a-Al2O3, reaction Al-O + H2 → Al-H + H-O of one molecule with one Al-O bond, at one 1.78 Å bond picked as typical, with the attacked Al bonded to 5 O, and the leaving O to 3 Al at angles of 129° and 136° to the bond | r2SCAN+rVV10 (remark: a learned potential made the glass; the attacked bond doesn't fully break; a higher saddle may lie on the way) | calculated supercell bandgap at the Γ point in the transition state 3.48 eV
interstitial H near the interface of amorphous HfO2 on amorphous SiO2, 2.5 Å into the amorphous SiO2 from interface 2, bonded to 1 O at charge +1, bonded to 1 Si at charge -1 | HISS (remark: one site in one model; a metastable level in HSE06; includes a wider rearrangement of the stack; the H stays a proton, with its electrons on the stack's own atoms; the same calculation in HSE06 missed its lab check) | (+1/0) charge transition level above the VBM of amorphous HfO2 5.57 eV